Formula	Space group	System	Functional	Remark	Result	experimental value
CoSi	Pnma	-	GGA-PBEsol	-	E_f -0.6 eV/atom	CoSi (P213): formation enthalpy = -100.8 kJ/mol (298 K)
Al2TeSSe	Cc	-	sX-LDA	-	calculated energy band gap 2.9 eV	-
trigonal AuGa₂PdZr₂	P3̄m1	2 + 2 superlattice	PET-OMAD-S (machine-learned potential)	-	E_f -0.7 eV/atom	-
orthorhombic AgSb	Pmma	-	GGA-PBEsol	-	E_f 0.1 eV/atom	-
NbSeS	P3m1	3 + 3 superlattice	rVV10	-	density of states N(E) averaged over approximately EF ± 0.4 eV 0.746 states/eV per atom; Hill shear modulus 24.38 GPa; E_Hill 62.76 GPa; isotropic Poisson ratio (VRH) 0.287	-
rhombohedral LaNOSr	R3m	-	r²SCAN	doubtful	directionally averaged hole effective mass (harmonic mean) 1.753 m_e	-
tetragonal Bi₂O₈SbV	I4̄	1 + 1 superlattice	SevenNet-l3i5 (machine-learned potential)	-	volume per atom 14 Å³ per atom	-
tetragonal B₂MoO₈W	P4̄	1 + 1 superlattice	LDA	-	density of states N(E) averaged over approximately EF ± 0.4 eV 0.367 states/eV per atom; electron spin polarization in an energy window around EF 27.30 %; maximum site-projected spin moment 1.155 μ_B	-
trigonal CrN₄WZn₂	P3m1	1 + 1 superlattice	r²SCAN	-	volume per atom 10 Å³ per atom	-
cubic CoGaMnRh	F4̄3m	-	GGA-PBEsol	-	B0 215 GPa	-
tetragonal Pd₂Pt₂V	P4/m	1 + 1 superlattice	MS-B86bl	-	density of states N(E) averaged over approximately EF ± 0.4 eV 1.091 states/eV per atom	-
tetragonal Fe₄KRbSe₄	P4/nmm	2 + 2 superlattice	r²SCAN	-	net magnetic moment μ 1.3 μB per atom	-